DFT results

compound	space group	case	functional	remark	formation enthalpy [eV per atom]
Ca4Zn4As3PH4	Cm	-	r2SCAN meta-GGA	-	-0.81
KFr2Cl3	#164	-	SG4	-	-1.84
ScGeO	#129	-	WC	doubtful: it includes the strain energy of another functional's geometry	-2.17
GaCoSc2	#225	-	DFT-LDA	not the ground state; doubtful: it includes the strain energy of another functional's geometry	-0.50
ordered Mg0.25Cd0.75Te	#221	-	TM	-	-0.41
ordered Hf2.5Ti1.5Zn	#38	-	GGA-PBEsol	-	-0.05
Sn4CuPd2	#166	-	SOGGA	doubtful: it includes the strain energy of another functional's geometry	-0.37
Sc8Te	#189	-	PET-OMat-S (machine-learned potential)	-	-0.27
CaRhP	P213	-	r2SCAN meta-GGA	-	-1.16
CaC12	#191	nanosheet, 1L	PET-OMat-S (machine-learned potential)	doubtful: it includes the strain energy of another functional's geometry	-0.12
Cu5Ni3	#65	-	r2SCAN meta-GGA	-	0.06
ZnNiCoTi	#119	-	r2SCAN+rVV10	-	-0.34